Calculated properties

When SnI2 in C2/m is calculated with optB86b-vdW, the net magnetization is 0.00 μB per atom.
When KCuH₃ in #221 is calculated with r2SCAN, the net magnetization is 0.00 μB per atom.
When TiRuGe in #46 is calculated with r2SCAN, the net magnetization is 0.00 μB per atom.
When Bi₂Po₂Se in #166 is calculated with r2SCAN+D4, the net magnetization is 0.00 μB per atom.
When MgCdGeSe₄ in #74 is calculated with r2SCAN, the net magnetization is 0.00 μB per atom.
We ran r2SCAN+rVV10 on Sr₄BN₃F₂ in #166 and found that its net magnetization is 0.00 μB per atom.
We ran optB86b-vdW on Ca₂BrF₂ in #99 and found that its net magnetization is 0.00 μB per atom.
When Cs4Au2BiP in Amm2 is calculated with r2SCAN+rVV10, the net magnetization is 0.00 μB per atom.
We ran r2SCAN on YMgIn in #189 and found that its net magnetization is 0.00 μB per atom.
When Cs₂NaGaP₂ in #72 is calculated with vdW-DF3-opt2, the net magnetization is 0.00 μB per atom.
When BaPdSbF in #129 is calculated with r2SCAN+rVV10, the net magnetization is 0.00 μB per atom.
When Sr₂TaTcO₆ in #225 is calculated with r2SCAN, the net magnetization is 0.20 μB per atom.
We ran rev-vdW-DF2 on TlCa₂SbTe₄ in #65 and found that its net magnetization is 0.00 μB per atom.
When Lu2RuZn in Fm-3m is calculated with r2SCAN, the net magnetization is 0.00 μB per atom.
We ran HSE06 on Cu₃PS₄ in #31 and found that its net magnetization is 0.00 μB per atom.
We ran r2SCAN+rVV10 on NaCl₃ in #62 and found that its net magnetization is 0.00 μB per atom.